Compound; Space group; System; Functional; Remark; Result
MnCo₅; P4/mmm; -; HSE03; -; "density of states N(E) averaged over approximately E_F ± 0.2 eV 0.335 states/eV per atom; spin polarization near E_F -38.24 %; largest local spin magnetic moment μ_spin 3.668 μB"
Au₆CuIn₂; P4₂/mnm; -; PET-OMat-S (machine-learned potential); -; bulk modulus B 108 GPa
Y₂ScGe₂; P4/mbm; -; PBEsol; without LO-TO splitting; highest-frequency Γ mode without LO–TO splitting 216 cm⁻¹
MgHgSe2; Pna21; -; LDA; doubtful: it includes the strain energy of another functional's geometry; formation energy -0.69 eV/atom
CoCl₃ (cobalt trichloride); C2/m; Sn_{Co} center, substituted fraction x = 1/8; rVV10; -; "net spin magnetic moment per cell 1 μB; largest local spin magnetic moment μ_spin 0.867 μB"
Fe5Co3PdNi; P4mm; -; PBEsol; without LO-TO splitting; highest-frequency Γ mode without LO–TO splitting 278 cm⁻¹
Mg3Y3PdAuCu; P3; neutral Y-on-Mg antisite, 27-atom cell, from the pure elements; PBEsol; -; E_form 0.54 eV
Ag₄Al₃; Cm; (010) face, 5.9 Å thick film; r2SCAN; -; computed energy gap 0.00 eV
V₅W₃; Cmmm; -; HISS; -; "density of states N(E) averaged over approximately E_F ± 0.4 eV 0.749 states/eV per atom; G_H 72.49 GPa; VRH-averaged elastic modulus E 198.7 GPa; VRH Poisson's ratio 0.370; longitudinal acoustic velocity (polycrystalline average) 5.439 km s⁻¹; transverse elastic wave velocity in the polycrystal 2.467 km s⁻¹"
NaLi₂AsO₄; Pmn2₁; (110) face, 8.4 Å thick film; PET-MAD-S 1.6 (machine-learned potential); -; surface energy γ 0.53 J m⁻²
CsRbLi₂Cd₂Te₄; C222; -; DD-RSH-CAM; -; computed energy gap 2.83 eV
rock salt tin(II) selenide; Fm3̄m; Fe_{Sn} center, substituted fraction x = 1/16; r2SCAN; -; computed ε(lowest unoccupied) − ε(highest occupied) 0.000 eV